formula; case; method; remark; strain imposed on the film's plane through the basal lattice constant (positive if tensile) [%]; strain imposed on the film's plane through lattice constant c (positive if tensile) [%]
rutile TiO2 with 2 Y for Ti and 1 O vacancy in 8 formula units; lowest arrangement found, (110) film clamped to the lattice of RuO2, space group Cm; PBEsol; "not checked against measurements; the rutile cell may be better seen as another phase, as it has trigonal-prismatic sites; the rutile cell is partly reconstructed; for one orientation of the dopants; the film keeps a shear from its dopants' order"; -5.93; -0.85
oxygen-deficient Mg-doped rutile TiO₂ (1 Ti-site Mg and 1 O vacancy in 8 f.u.); lowest arrangement found, (101) film clamped to the lattice of SnO2, space group P1; PBEsol; "not checked against measurements; for one orientation of the dopants; the film keeps a shear from its dopants' order"; 3.46; 8.01
oxygen-deficient Sc-doped rutile TiO₂ (2 Ti-site Sc and 1 O vacancy in 8 f.u.); lowest arrangement found, (101) film clamped to the lattice of RuO2, space group P1; LDA; "not checked against measurements; the film keeps a shear from its dopants' order"; -3.60; 1.79